clean MgO(100) surface, reaction Mg* + BF3(g) → [1 B in Mg's place, with 1 F adsorbed]* + MgF2(g) at a top Mg atom (originally bonded to 5 O), surface area of 1.41 nm² per cell
functional: rev-vdW-DF2//r²SCAN+rVV10
remark: not checked against measurements
conversion energy ΔE$_{conv}$: 2.83 eV